Formula	Case	Theory	Remark	Core-level Mo 3d5/2 binding energy (from the Fermi level, calibrated to one measured line) [eV]	Core-level Mo 3d5/2 binding-energy shift (relative to the substrate's own line) [eV]	Initial-state part of the Mo 3d5/2 shift (relative to the substrate's own line) [eV]	Final-state (screening) part of the Mo 3d5/2 shift (relative to the substrate's own line) [eV]
bare Mo(110)	surface Mo atom (bonded to 10 Mo, and to 3 C and Pt of the adsorbate; 0.2 Å above the adsorbate-free surface's top heavy atom) beside the adsorbed product of the step Pt(MeCp)Me3 → Pt(MeCp)Me2* + Me*, coverage 0.89 per nm²	r2SCAN ΔSCF on r2SCAN+rVV10 geometries	its lab check passed, but had no case like this; the product may have lower forms	228.20	0.30	0.39	-0.09